First-principles data

Calculations on an O atom (bonded to 1 Ga and 2 Zn; 3.47 Å from the defect) at an O vacancy (charge 0; the missing O was bonded to 1 Ga and 2 Zn; nearest metals Zn at 1.3 Å, Ga at 1.6 Å, Zn at 1.7 Å, Zn at 3.4 Å and Ga at 3.5 Å) in a-GaZnO (Ga:Zn = 1:2) with HSE06 on r²SCAN geometries (remark: such values missed their lab check; a learned potential made the glass) yield an electric quadrupole coupling constant C_Q of the O-17 nucleus of 5.27 MHz.
Calculations on an O atom (bonded to 3 Ga and 1 Zn; 2.89 Å from the defect) at an O vacancy holding one H (charge +1; as H on metal; the missing O was bonded to 1 In, 2 Ga and 1 Zn; nearest metals Ga at 1.8 Å, In at 2.3 Å, Ga at 2.8 Å, Zn at 2.9 Å and Zn at 3.2 Å) in amorphous oxide with a metal composition of In:Ga:Zn = 1:4:1 with r2SCAN (remark: such values missed their lab check; a learned potential made the glass) yield an electric quadrupole coupling constant C_Q of the O-17 nucleus of -3.59 MHz and an EFG tensor asymmetry of 0.28.
With HSE06 on r²SCAN geometries, we obtain for an O atom (bonded to 2 In and 2 Zn; 3.49 Å from the defect) at interstitial H (charge +1; as a hydroxyl; nearest metals Zn at 2.3 Å, Zn at 2.3 Å, In at 2.5 Å, In at 2.6 Å and In at 2.7 Å) in a-InZnO (In:Zn = 5:1) (remark: such values missed their lab check; a learned potential made the glass) an electric quadrupole coupling constant C_Q of the O-17 nucleus of 4.04 MHz.
With HSE06 on r²SCAN geometries, we obtain for an O atom (bonded to 3 In and 1 Ga; 3.74 Å from the defect) at an O vacancy (charge +2; the missing O was bonded to 1 In and 2 Ga; nearest metals Ga at 2.6 Å, In at 2.7 Å, In at 2.9 Å, Ga at 2.9 Å and Ga at 3.5 Å) in a-InGaO (In:Ga = 2:1) (remark: such values missed their lab check; a learned potential made the glass; includes a lasting rearrangement of the glass) an electric quadrupole coupling constant C_Q of the O-17 nucleus of 2.08 MHz.
Calculations on an O atom (neighbours In at 2.11 Å (which has 5 O), In at 2.23 Å (5 O), In at 2.25 Å (6 O), In at 2.30 Å (6 O); 3.38 Å from the defect) at an O vacancy holding one H (charge +1; as H on metal; the missing O was bonded to 4 In; nearest metals In at 2.2 Å, In at 2.3 Å, In at 2.3 Å, In at 2.4 Å and In at 3.6 Å) in a-InGaO (In:Ga = 3:1) with HSE06 on r²SCAN geometries (remark: such values missed their lab check; a learned potential made the glass) yield an electric quadrupole coupling constant C_Q of the O-17 nucleus of -2.17 MHz and an EFG tensor asymmetry of 0.56.
Calculations on an O atom (bonded to 3 In and 1 Zn; 2.61 Å from the defect) at an O vacancy holding one H (charge +1; as H on metal; the missing O was bonded to 3 In and 1 Ga; nearest metals In at 2.3 Å, In at 2.4 Å, Ga at 2.4 Å, In at 2.5 Å and Ga at 2.8 Å) in amorphous oxide with a metal composition of In:Ga:Zn = 2:3:1 with HSE06 on r²SCAN geometries (remark: such values missed their lab check; a learned potential made the glass) yield an electric quadrupole coupling constant C_Q of the O-17 nucleus of -3.50 MHz.
With HSE06 on r²SCAN geometries, we obtain for an O atom (bonded to 2 In, 1 Ga and 1 Zn at 1.92 to 2.52 Å) in amorphous phase of InGaZnO<sub>4</sub> (3 K/ps quench) (defect-free, melt-quenched sample 6) (remark: such values missed their lab check; a learned potential made the glass) an electric quadrupole coupling constant C_Q of the O-17 nucleus of -2.44 MHz.
With r2SCAN, we obtain for an O atom (bonded to 3 Ga at 1.83 to 1.94 Å) in a-GaZnO (Ga:Zn = 5:1) (defect-free, melt-quenched sample 4) (remark: such values missed their lab check; a learned potential made the glass; the sign means little, as η is near 1) an electric quadrupole coupling constant C_Q of the O-17 nucleus of -4.80 MHz and an EFG tensor asymmetry of 0.97.
With r2SCAN, we obtain for an O atom (bonded to 2 Ga and 1 Zn; 2.61 Å from the defect) at an O vacancy holding one H (charge +1; as H on metal; the missing O was bonded to 2 Ga and 1 Zn; nearest metals Ga at 1.6 Å, Ga at 2.0 Å, Zn at 2.5 Å, Zn at 3.1 Å and Zn at 3.3 Å) in a-GaZnO (Ga:Zn = 1:1) (remark: such values missed their lab check; a learned potential made the glass; the sign means little, as η is near 1) an electric quadrupole coupling constant C_Q of the O-17 nucleus of 4.86 MHz and an EFG tensor asymmetry of 0.90.
Calculations on an O atom (bonded to 4 In; 2.75 Å from the defect) at an O vacancy holding two H (charge +2; as one H on metal and a hydroxyl; the missing O was bonded to 2 In, 1 Ga and 1 Zn; nearest metals Zn at 2.0 Å, In at 2.2 Å, In at 2.3 Å, Ga at 2.5 Å and In at 3.4 Å) in amorphous In-Ga-Zn oxide (In:Ga:Zn = 1:2:1) with LAK on r²SCAN geometries (remark: such values missed their lab check; a learned potential made the glass) yield an electric quadrupole coupling constant C_Q of the O-17 nucleus of -2.39 MHz.
With LAK on r²SCAN geometries, we obtain for an O atom (bonded to 2 Ga and 1 Zn; 3.32 Å from the defect) at interstitial H (charge -1; as H on metal; nearest metals Ga at 1.6 Å, Zn at 1.8 Å, Ga at 3.0 Å, Ga at 3.1 Å and Ga at 3.2 Å) in a-GaZnO (Ga:Zn = 2:1) (remark: such values missed their lab check; a learned potential made the glass; usually not the lowest form at this charge; includes a lasting rearrangement of the glass) an electric quadrupole coupling constant C_Q of the O-17 nucleus of 4.34 MHz.
Calculations on an O atom (bonded to 2 In and 2 Zn at 1.98 to 2.31 Å) in a-InZnO (In:Zn = 1:1) (defect-free, melt-quenched sample 5) with r2SCAN (remark: such values missed their lab check; a learned potential made the glass) yield an electric quadrupole coupling constant C_Q of the O-17 nucleus of 1.70 MHz and an EFG tensor asymmetry of 0.57.
Calculations on an O atom (bonded to 2 In and 1 Zn; 3.02 Å from the defect) at an O vacancy holding one H (charge +1; as H on metal; the missing O was bonded to 3 In and 1 Zn; nearest metals In at 2.1 Å, In at 2.2 Å, In at 2.5 Å, Zn at 2.7 Å and In at 3.6 Å) in a-InZnO (In:Zn = 2:1) with LAK on r²SCAN geometries (remark: such values missed their lab check; a learned potential made the glass; includes a lasting rearrangement of the glass) yield an electric quadrupole coupling constant C_Q of the O-17 nucleus of 4.38 MHz.
With HSE06 on r²SCAN geometries, we obtain for an O atom (bonded to 2 In and 2 Ga at 1.89 to 2.39 Å) in a-InGaO (In:Ga = 1:2) (defect-free, melt-quenched sample 5) (remark: such values missed their lab check; a learned potential made the glass) an electric quadrupole coupling constant C_Q of the O-17 nucleus of -2.28 MHz.
Calculations on an O atom (bonded to 2 In and 1 Ga; 3.36 Å from the defect) at an O vacancy (charge 0; the missing O was bonded to 2 In, 1 Ga and 1 Zn; nearest metals Zn at 1.7 Å, Ga at 2.0 Å, In at 2.4 Å, In at 2.6 Å and Ga at 3.2 Å) in amorphous oxide with a metal composition of In:Ga:Zn = 4:1:1 with r2SCAN (remark: such values missed their lab check; a learned potential made the glass) yield an electric quadrupole coupling constant C_Q of the O-17 nucleus of 6.03 MHz and an EFG tensor asymmetry of 0.12.
With LAK on r²SCAN geometries, we obtain for an O atom (neighbours Ga at 1.85 Å (which has 4 O), Ga at 1.86 Å (4 O), Zn at 1.95 Å (4 O); 3.64 Å from the defect) at an O vacancy holding two H (charge 0; as two H on metals; the missing O was bonded to 1 Ga and 3 Zn; nearest metals Ga at 1.6 Å, Zn at 2.1 Å, Zn at 2.2 Å, Zn at 2.7 Å and Zn at 3.4 Å) in amorphous In-Ga-Zn oxide (In:Ga:Zn = 1:3:6) (remark: such values missed their lab check; a learned potential made the glass) an electric quadrupole coupling constant C_Q of the O-17 nucleus of 5.54 MHz and an EFG tensor asymmetry of 0.24.
Calculations on an O atom (bonded to 3 Ga; 3.91 Å from the defect) at interstitial H (charge +1; as a hydroxyl; nearest metals Ga at 2.4 Å, In at 2.6 Å, Ga at 2.7 Å, Ga at 2.9 Å and Ga at 3.0 Å) in amorphous In-Ga oxide (In:Ga = 1:5) with LAK on r²SCAN geometries (remark: such values missed their lab check; a learned potential made the glass) yield an electric quadrupole coupling constant C_Q of the O-17 nucleus of 6.04 MHz.
Calculations on an O atom (neighbours Zn at 2.02 Å (which has 4 O), Zn at 2.08 Å (4 O), In at 2.13 Å (5 O), In at 2.44 Å (6 O), In at 2.45 Å (5 O); 2.45 Å from the defect) at interstitial H (charge -1; as H on metal; nearest metals In at 1.9 Å, In at 1.9 Å, Zn at 2.3 Å, In at 2.7 Å and Ga at 3.3 Å) in amorphous In-Ga-Zn oxide (In:Ga:Zn = 3:2:1) with HSE06 on r²SCAN geometries (remark: such values missed their lab check; a learned potential made the glass; usually not the lowest form at this charge) yield an electric quadrupole coupling constant C_Q of the O-17 nucleus of -1.29 MHz and an EFG tensor asymmetry of 0.43.
Calculations on an O atom (bonded to 2 Ga and 1 Zn at 1.87 to 2.02 Å) in amorphous In-Ga-Zn oxide (In:Ga:Zn = 1:1:4) (defect-free, quenched sample 6) with HSE06 on r²SCAN geometries (remark: such values missed their lab check; a learned potential made the glass) yield an electric quadrupole coupling constant C_Q of the O-17 nucleus of 4.63 MHz.
With HSE06 on r²SCAN geometries, we obtain for an O atom (bonded to 3 Ga at 1.86 to 2.09 Å) in glassy Ga<sub>2</sub>O<sub>3</sub> (defect-free, melt-quenched sample 5) (remark: such values missed their lab check; a learned potential made the glass; the sign means little, as η is near 1) an electric quadrupole coupling constant C_Q of the O-17 nucleus of -4.54 MHz.
Calculations on an O atom (bonded to 2 Ga and 1 Zn; 3.30 Å from the defect) at an O vacancy (charge +2; the missing O was bonded to 2 In and 1 Ga; nearest metals In at 2.3 Å, In at 2.3 Å, Ga at 3.2 Å, Ga at 3.3 Å and Ga at 3.3 Å) in amorphous oxide with a metal composition of In:Ga:Zn = 1:1:2 with r2SCAN (remark: such values missed their lab check; a learned potential made the glass; includes a lasting rearrangement of the glass) yield an electric quadrupole coupling constant C_Q of the O-17 nucleus of 5.71 MHz and an EFG tensor asymmetry of 0.78.
With HSE06 on r²SCAN geometries, we obtain for an O atom (bonded to 2 In and 2 Ga; to 2 In and 1 Ga without the defect; 3.67 Å from the defect) at interstitial H (charge -1; as H on metal; nearest metals In at 1.8 Å, In at 2.2 Å, In at 2.5 Å, Ga at 3.0 Å and Ga at 3.2 Å) in amorphous In-Ga oxide (In:Ga = 1:1) (remark: such values missed their lab check; a learned potential made the glass; usually not the lowest form at this charge) an electric quadrupole coupling constant C_Q of the O-17 nucleus of 3.22 MHz.
Calculations on an O atom (bonded to 2 In, 1 Ga and 1 Zn at 1.84 to 2.30 Å) in amorphous oxide with a metal composition of In:Ga:Zn = 2:1:3 (defect-free, melt-quenched sample 5) with HSE06 on r²SCAN geometries (remark: such values missed their lab check; a learned potential made the glass; the sign means little, as η is near 1) yield an electric quadrupole coupling constant C_Q of the O-17 nucleus of -2.56 MHz.
Calculations on an O atom (bonded to 3 In and 1 Zn; to 3 In without the defect; 3.33 Å from the defect) at an O vacancy (charge 0; the missing O was bonded to 3 In and 1 Zn; nearest metals In at 1.8 Å, In at 2.1 Å, Zn at 2.4 Å, In at 2.4 Å and Ga at 2.9 Å) in amorphous oxide with a metal composition of In:Ga:Zn = 3:1:1 with LAK on r²SCAN geometries (remark: such values missed their lab check; a learned potential made the glass) yield an electric quadrupole coupling constant C_Q of the O-17 nucleus of 2.51 MHz.
Calculations on an O atom (bonded to 1 In and 3 Zn at 1.98 to 2.44 Å) in amorphous In-Zn oxide (In:Zn = 1:5) (defect-free, quenched sample 6) with r2SCAN (remark: such values missed their lab check; a learned potential made the glass; the sign means little, as η is near 1) yield an electric quadrupole coupling constant C_Q of the O-17 nucleus of 2.38 MHz and an EFG tensor asymmetry of 0.98.